Simulation summary

[N12] MnCo4Ga3 (space group Pmmm), +0.8% biaxial strain parallel to (100): density of electronic states g(E) within roughly 0.2 eV on either side of the Fermi level = 0.542 states/eV per atom, spin polarization near E_F = 39.40 %, maximum atom-resolved spin moment = 2.925 Bohr magnetons
[MS2] CdSe (space group Fm-3m), +1.5% uniaxial strain along [001], other dimensions held: density of electronic states g(E) within roughly 0.2 eV on either side of the Fermi level = 0.223 states/eV per atom, avg. Fermi velocity v_F = 3.387 10⁵ m/s, strain energy = 1.727 meV atom⁻¹, longitudinal stress in uniaxial tension (+) or compression (−) = 1.625 GPa
[PBEsol] Mg3VNi4 (space group R-3m): density of electronic states g(E) within roughly 0.2 eV on either side of the Fermi level = 0.798 states/eV per atom
[PBEsol] ZrNi2In5 (space group I4/mmm), +0.5% biaxial strain parallel to (001): density of electronic states g(E) within roughly 0.2 eV on either side of the Fermi level = 0.371 states/eV per atom, strain energy = 0.457 meV atom⁻¹, average of the two in-plane principal stresses (tension taken as positive) = 0.793 GPa
[AM05] Al4Sb3Se (space group Cmmm), on the lattice of Sc4Sb3Se: density of electronic states g(E) within roughly 0.2 eV on either side of the Fermi level = 0.463 states/eV per atom
[r2SCAN] Au7Pb (space group Fm-3m) (remark: doubtful): density of electronic states g(E) within roughly 0.2 eV on either side of the Fermi level = 0.340 states/eV per atom, G_Hill = 11.74 GPa, E_Hill = 34.14 GPa, Poisson's ratio ν_H in the Hill approximation = 0.454, longitudinal sound speed in the polycrystalline material = 2.828 km s⁻¹, isotropic aggregate V_S = 0.818 km s⁻¹
[rVV10] HfPt2Se3Te3 (space group P3m1): density of electronic states g(E) within roughly 0.2 eV on either side of the Fermi level = 0.302 states/eV per atom, G_Hill = 25.49 GPa, E_Hill = 64.03 GPa, C11 = 117.7 GPa, C12 = 34.25 GPa, C13 = 25.74 GPa
[PBEsol+SOC] LiMgPdSn-type MnFeCoGa, +1.5% biaxial strain parallel to (001): density of electronic states g(E) within roughly 0.2 eV on either side of the Fermi level = 0.949 states/eV per atom, maximum atom-resolved spin moment = 2.659 Bohr magnetons, largest absolute orbital contribution to an atom's magnetic moment = 0.034 Bohr magnetons
[PBEsol] OsRuFe2P4 (space group Pm): density of electronic states g(E) within roughly 0.2 eV on either side of the Fermi level = 0.418 states/eV per atom, spin polarization near E_F = -26.77 %, maximum atom-resolved spin moment = 0.193 Bohr magnetons
[BEEF-vdW] Cd4SnSe2Te3 (space group R3m): density of electronic states g(E) within roughly 0.2 eV on either side of the Fermi level = 0.147 states/eV per atom
[PBEsol] Ca2Pt2Hg (space group Immm): density of electronic states g(E) within roughly 0.2 eV on either side of the Fermi level = 0.430 states/eV per atom, G_Hill = 30.39 GPa, E_Hill = 81.52 GPa, Poisson's ratio ν_H in the Hill approximation = 0.341, longitudinal sound speed in the polycrystalline material = 3.510 km s⁻¹, isotropic aggregate V_S = 1.722 km s⁻¹
[AM05] La2Ni3MnGe4 (space group P-4m2): density of electronic states g(E) within roughly 0.2 eV on either side of the Fermi level = 0.636 states/eV per atom, maximum atom-resolved spin moment = 3.076 Bohr magnetons
[AM05] MoN (space group P63/mmc), +4.5% [0001]/[11-20] shear strain: density of electronic states g(E) within roughly 0.2 eV on either side of the Fermi level = 0.409 states/eV per atom
[rSCAN] RuSn2 (space group Fm-3m): density of electronic states g(E) within roughly 0.2 eV on either side of the Fermi level = 0.811 states/eV per atom, avg. Fermi velocity v_F = 5.418 10⁵ m/s
[r2SCAN] RuB2 (space group Pmmn): density of electronic states g(E) within roughly 0.2 eV on either side of the Fermi level = 0.195 states/eV per atom
[SCAN] ordered Mn2Ga0.5Al0.5 (space group Cmmm): density of electronic states g(E) within roughly 0.2 eV on either side of the Fermi level = 1.018 states/eV per atom